DFT results

DFT-LDA gives SiSn (Ama2) a density of states within about 0.2 eV of the Fermi energy of 0.059 states/eV per atom. DFT-LDA predicts that rhombohedral In$_{2}$PSb (R3m) (remark: doubtful) has a density of states within about 0.2 eV of the Fermi energy of 0.071 states/eV per atom. SCAN gives tetragonal FePtB$_{2}$ (I$\bar{4}$m2) a density of states within about 0.2 eV of the Fermi energy of 0.275 states/eV per atom, a spin polarization ratio near the Fermi energy of 19.47 % and a largest local magnetic moment (spin contribution) of 1.376 μB. r²SCAN gives orthorhombic Pd$_{3}$Ag$_{3}$Sn$_{2}$ (Pmm2) a density of states within about 0.2 eV of the Fermi energy of 0.375 states/eV per atom.